## K2TlYCl6 [P21/c, monoclinic]
r2SCAN+rVV10 results
Vzz(K): 1.16 ×10²¹ V/m²
ηQ(K): 0.74
K NQCC (absolute value): 1.70 MHz
frequency of the uppermost K NQR line: 0.922 MHz
Vzz(Tl): -4.64 ×10²¹ V/m²
ηQ(Tl): 0.63

## Mn4GeAs3 [Pmm2]
r²SCAN results
enthalpy of formation: -0.37 eV per atom

## Na3In3SnO8 [R-3m, rhombohedral]
HSE06 results
theoretical min. direct gap: 3.80 eV
theoretical electronic band gap Eg with SOC included: 3.80 eV
theoretical Eg^dir (with SOC): 3.80 eV

## AuZn2 [Pnma, orthorhombic]
r²SCAN results
N(EF) with SOC: 0.25 per eV per atom

## LiCrBO3 [P-1, triclinic]
r2SCAN+U results
Vzz(Li): 0.128 ×10²¹ V/m²
ηQ(Li): 0.32
Li NQCC (absolute value): 0.123 MHz
frequency of the uppermost Li NQR line: 0.063 MHz
Vzz(Cr): 8.27 ×10²¹ V/m²
ηQ(Cr): 0.25

## CaYZnAl [F-43m]
r²SCAN results
absorptive part of the interband relative permittivity at 0.5 eV: 98
absorptive part of the interband relative permittivity at 0.75 eV: 42
absorptive part of the interband relative permittivity at 1 eV: 14
absorptive part of the interband relative permittivity at 1.25 eV: 8.1
absorptive part of the interband relative permittivity at 1.5 eV: 12
absorptive part of the interband relative permittivity at 2 eV: 20

## PbBeCrF6 [P1]
r2SCAN+U results
Cr-projected spin moment magnitude from a calculation with spin-orbit coupling: 3.06 μB

## Y6P3TeSe2 [C2/m, monoclinic]
r²SCAN results
enthalpy of formation: -1.95 eV per atom

## MgHfPt2Sb2 [I-42d, tetragonal]
r²SCAN results
Pugh ratio (K/G): 2.17
longitudinal acoustic velocity: 4.27 km s⁻¹
transverse wave speed cT: 2.28 km s⁻¹
mean sound velocity vm: 2.55 km s⁻¹
θ_Debye: 274 K
minimal lattice thermal conductivity (k_min): 0.64 W m-1 K-1

## K2CeAcSe4 [P2/m, monoclinic]
r2SCAN+rVV10 results
maximum local spin magnetic moment μ_spin within a sphere: 1.02 μB

## YCrMoO6 [P-31c, trigonal]
r2SCAN+U shifted to the HSE06 gap results
n(E ⊥ c) at 589 nm: 2.43
c-axis refractive index at 589 nm: 2.30

## VMn4Ga [C2/m, monoclinic]
r²SCAN results
elastic stiffness constant C11: 140 GPa
elastic stiffness constant C12: 76.7 GPa
elastic stiffness constant C13: 44.7 GPa
elastic stiffness constant C22: 130 GPa
elastic stiffness constant C23: 69.7 GPa
elastic stiffness constant C33: 164 GPa